rhombohedral FeCo [R-3m, no. 166]; r2SCAN; total magnetic moment per atom 2.37 μ_B/atom [measured: FeCo (Pm-3m): saturation moment per atom 2.4 μB (nearly complete atomic order)]
HfZr2C3 [P-3m1]; phonons alone in r2SCAN, at 300 K; mean free path of conduction electrons at 300 K with the r2SCAN meta-GGA 21.7 nm
B3 magnesium selenide; DD-r2SCANH with spin-orbit coupling; theoretical band-gap energy 4.52 eV [measured: band gap 4.05 eV (zinc blende, 300 K)]
trigonal MnAs2O6 [P-31m, no. 162]; Boltzmann equation in the hybrid HSE06; wave-like tunneling fraction of κ_L at 300 K from the Boltzmann transport equation with HSE06 2.00 %; HSE06 average phonon linewidth-to-frequency ratio at 300 K 1.0 %
monoclinic Mg2CdTe3 [Cc, no. 9]; HSEsol, of the electrons alone, at long wavelengths; n_max − n_min 0.005; RI 2.366
orthorhombic Fe7Ni2 [Fmmm, no. 69]; phonons alone in PBEsol, with the spins held in order, at 300 K; phonon-limited electrical resistivity at 300 K 7.16 uOhm cm; phonon-limited electron MFP at 300 K 19.7 nm
huntite-type SmAl3(BO3)4; HSE06 (remark: 4f levels left out); theoretical band-gap energy 7.26 eV
monoclinic InGaTe3(010) [Cc, no. 9]; PBEsol; surface energy γ 0.31 J/m^2
η-Zr4Pd2O; r2SCAN (remark: the magnetic order is undecided); maximum magnetic moment on an individual atom 0.10 μB; saturation magnetisation μ_0M_s 0.08 T; absolute value of the spin polarization at E_F 44 %; magnetic energy difference ΔE = E_other − E_FM (lowest-energy other order) 1 meV per magnetic atom
orthorhombic NaGd2Se3 [Immm, no. 71]; r2SCAN (remark: metallic, and in good metals electrons carry most of the heat); mean sound velocity (Debye average) 2.60 km s⁻¹; maximum speed of sound in any direction 4.91 km s⁻¹; slowest speed of sound in any crystal direction 1.94 km s⁻¹; Z_ac (polycrystalline) 25.9 MRayl; κ_min (Cahill, 300 K) 0.55 W/m·K
hexagonal InNbS2 [P-6m2, no. 187]; r2SCAN+rVV10; crystallographic density D_x 5.72 g/cm³; E_hull (compound itself excluded from the hull) 31 meV per atom; cohesion energy 4.90 eV/atom; N(E_F) 0.32 per eV per atom
triclinic NiV2O6 (nickel metavanadate) [P-1, no. 2]; r2SCAN+U (remark: without scattering by spins); lattice thermal conductivity along the a axis at 300 K from the Boltzmann transport equation with r2SCAN+U 6.27 W/m·K; b-axis lattice thermal conductivity κ_l at T = 300 K from Boltzmann transport theory at the r²SCAN+U level 5.48 W/m·K; c-axis lattice thermal conductivity at 300 K from the Boltzmann transport equation with r2SCAN+U 5.91 W/m·K; r2SCAN+U Boltzmann-transport lattice thermal conductivity κ_l along the highest-κ direction at 300 K 6.86 W/m·K; average lattice thermal conductivity of the isotopically pure crystal at 300 K (BTE, r2SCAN+U) 5.84 W/m·K
trigonal Y2MgS3(10-12) [P-3m1, no. 164]; r2SCAN; surface energy γ 0.65 J/m^2
tetragonal ZrW7 [P4/mmm, no. 123], spin-orbit: if heavy; the Boltzmann equation for a metal (r2SCAN, scaled by Ziman's formula, with PBEsol's spin-orbit correction); electrical resistivity due to phonon scattering at 77 K in the Ziman approximation, using r2SCAN with any correction for spin-orbit interaction 1.00 uOhm cm
hexagonal ordered In0.25Al0.75Te [P6_3mc, no. 186]; HSEsol, of the electrons alone, at long wavelengths; n_max − n_min 0.351; RI 2.690
cubic AcFeO3(110) [Pm-3m, no. 221]; r2SCAN+U; ionization energy 5.76 eV